First-principles data

r²SCAN run on V5Ge3 in P6_3/mcm, neutral vacancy on the vanadium sublattice, 4d (1/3, 2/3, z) with z = 0, V-rich chemical potentials finished: unrelaxed formation energy = 1.87 eV, change of net moment = -1.6 μB
r²SCAN run on AgPS3 in C2/m, neutral vacancy on the P sublattice, P-rich growth conditions finished: unrelaxed formation energy = 5.92 eV, change of net moment = 1 μB
r²SCAN run on Pd3Te2 in Cmcm, neutral vacancy on the Pd sublattice, 8f site at (0, 0.34, 0.57), Pd-rich conditions finished: unrelaxed formation energy = 0.52 eV, change of net moment = 0.0 μB
r²SCAN run on Sr3Al2Sn2 in Immm, neutral vacancy on the Al sublattice, Al-rich growth conditions finished: unrelaxed formation energy = 1.53 eV
r2SCAN+rVV10 run on Ba2GaGeN in P2_1/m, neutral vacancy on the Ge sublattice, Ge-rich growth conditions finished: unrelaxed formation energy = 2.13 eV
r²SCAN run on L12 ScAl3 in Pm-3m, neutral vacancy on the Al sublattice, Al-rich growth conditions finished: unrelaxed formation energy = 1.56 eV, change of net moment = 0.0 μB
r²SCAN run on Ti4CN3 in Pm-3m, neutral vacancy on the Ti sublattice, under Ti-rich growth conditions, 1a site at x = 0, y = 0, z = 0 finished: unrelaxed formation energy = 4.40 eV, change of net moment = 0.0 μB
r2SCAN+rVV10 run on In2GeS in I-42d, neutral vacancy on the In sublattice, In-rich growth conditions finished: unrelaxed formation energy = 3.37 eV
r²SCAN run on Ca4Al2Si2O11 in C2, neutral O vacancy, site 4c at 0.17 0.95 0.52, O-rich finished: unrelaxed formation energy = 6.12 eV, change of net moment = 0.0 μB
r²SCAN run on monoclinic BaIrO3 in C2/m, neutral vacancy on the Ba sublattice, 4i site at (0.13, 0, 0.43), Ba-rich conditions finished: unrelaxed formation energy = 7.20 eV, change of net moment = 0.3 μB
r2SCAN+rVV10 run on TlBiTe2 in R-3m, neutral vacancy on the Tl sublattice, Tl-rich growth conditions finished: unrelaxed formation energy = 1.12 eV
r2SCAN+rVV10 run on In2SbAs in P-4m2, neutral vacancy on the As sublattice, As-rich growth conditions finished: unrelaxed formation energy = 3.25 eV